First-principles data

Q: What does r2SCAN+rVV10 give for C6H13Cl2NO2PtS (P-1)?
A: The density-of-states mass of conduction electrons is 2.9 m_0, the electron effective density of states (Nc) at 300 K is 1.2e+20 per cm³, the E_CB2 − E_CB1 is 0.33 eV, the mh* is 11 m_0, the density of states effective mass of holes is 8.6 m_0 and the effective density of states at the valence band edge at 300 K is 6.4e+20 per cm³.

Task: estimate the r2SCAN+rVV10 result for Cm4Po3S4 (C2/m).
Answer: density-of-states mass of conduction electrons 2.3 m_0, electron effective density of states (Nc) at 300 K 8.6e+19 per cm³, spacing of the two lowest conduction bands in the spin channel of the CBM 0.52 eV, mh* 0.43 m_0, density of states effective mass of holes 1.3 m_0 and effective density of states at the valence band edge at 300 K 3.6e+19 per cm³

Task: estimate the r2SCAN result for Sc(O2)(PO4) (P21/c).
Answer: density-of-states mass of conduction electrons 28 m_0, electron effective density of states (Nc) at 300 K 3.7e+21 per cm³, spacing of the two lowest conduction bands in the spin channel of the CBM 0.00 eV, mh* 6.8 m_0, density of states effective mass of holes 13 m_0 and effective density of states at the valence band edge at 300 K 1.2e+21 per cm³

Q: What does r2SCAN+rVV10 give for InCsGeCl6 (P312)?
A: The density-of-states mass of conduction electrons is 1.1 m_0, the electron effective density of states (Nc) at 300 K is 3e+19 per cm³, the E_CB2 − E_CB1 is 0.99 eV, the mh* is 31 m_0, the density of states effective mass of holes is 26 m_0 and the effective density of states at the valence band edge at 300 K is 3.4e+21 per cm³.

Task: estimate the r2SCAN result for CuCm2(SO4)2(TeO3)2 (P-1).
Answer: density-of-states mass of conduction electrons 18 m_0, electron effective density of states (Nc) at 300 K 1.9e+21 per cm³, spacing of the two lowest conduction bands in the spin channel of the CBM 2.06 eV, density of states effective mass of holes 20 m_0, effective density of states at the valence band edge at 300 K 2.2e+21 per cm³ and separation of the two highest valence bands in the VBM spin channel 0.24 eV

Q: What does r2SCAN give for Rb3IO5 (Cmcm)?
A: The density-of-states mass of conduction electrons is 0.61 m_0, the electron effective density of states (Nc) at 300 K is 1.2e+19 per cm³, the E_CB2 − E_CB1 is 0.67 eV, the mh* is 14 m_0, the density of states effective mass of holes is 11 m_0 and the effective density of states at the valence band edge at 300 K is 8.8e+20 per cm³.

Q: What does r2SCAN give for Ba12Cl5F19 (P-62m)?
A: The density-of-states mass of conduction electrons is 0.70 m_0, the electron effective density of states (Nc) at 300 K is 1.5e+19 per cm³, the E_CB2 − E_CB1 is 0.38 eV, the mh* is 13 m_0, the density of states effective mass of holes is 12 m_0 and the effective density of states at the valence band edge at 300 K is 1e+21 per cm³.

Task: estimate the r2SCAN+rVV10 result for RbTeSe (C2).
Answer: density-of-states mass of conduction electrons 0.78 m_0, electron effective density of states (Nc) at 300 K 1.7e+19 per cm³, E_CB2 − E_CB1 0.69 eV, mh* 2.3 m_0, density of states effective mass of holes 3.5 m_0 and effective density of states at the valence band edge at 300 K 1.7e+20 per cm³

Q: What does r2SCAN+rVV10 give for AuSe4S2Cl2 (P-1)?
A: The density-of-states mass of conduction electrons is 4.4 m_0, the electron effective density of states (Nc) at 300 K is 2.3e+20 per cm³, the spacing of the two lowest conduction bands in the spin channel of the CBM is 0.91 eV, the mh* is 5.4 m_0, the density of states effective mass of holes is 8.9 m_0 and the effective density of states at the valence band edge at 300 K is 6.7e+20 per cm³.

Q: What does r2SCAN give for Cu2ZnSiSe4 (I-4)?
A: The density-of-states mass of conduction electrons is 0.14 m_0, the electron effective density of states (Nc) at 300 K is 1.3e+18 per cm³, the E_CB2 − E_CB1 is 0.82 eV, the mh* is 0.89 m_0, the density of states effective mass of holes is 1.5 m_0 and the effective density of states at the valence band edge at 300 K is 4.6e+19 per cm³.

Task: estimate the r2SCAN result for AgP3O8 (C2/m).
Answer: density-of-states mass of conduction electrons 0.56 m_0, electron effective density of states (Nc) at 300 K 1.1e+19 per cm³, E_CB2 − E_CB1 1.85 eV, mh* 12 m_0, density of states effective mass of holes 17 m_0 and effective density of states at the valence band edge at 300 K 1.7e+21 per cm³

Q: What does r2SCAN give for ScCdIO6 (P-31c)?
A: The density-of-states mass of conduction electrons is 0.45 m_0, the electron effective density of states (Nc) at 300 K is 7.6e+18 per cm³, the E_CB2 − E_CB1 is 0.79 eV, the mh* is 3.1 m_0, the density of states effective mass of holes is 5.5 m_0 and the effective density of states at the valence band edge at 300 K is 3.2e+20 per cm³.